Calculations on Pb4SSe2Te (P2/m) (under biaxial strain of +0.8% in the (001) plane) with optB88-vdW yield an energy relative to the unstrained structure of 0.833 meV atom⁻¹ and a mean in-plane stress σ∥ (positive = tensile) of 0.533 GPa.
With PBEsol, we obtain for Ga2In2S3Se2Te (P1) a modulus of rigidity (Hill average) of 15.88 GPa, a Hill-averaged Young's modulus of 39.75 GPa, a Voigt-Reuss-Hill Poisson ratio ν_VRH of 0.251, an aggregate compressional wave velocity VP of 3.171 km s⁻¹ and a speed of sound (shear waves, polycrystal) of 1.828 km s⁻¹.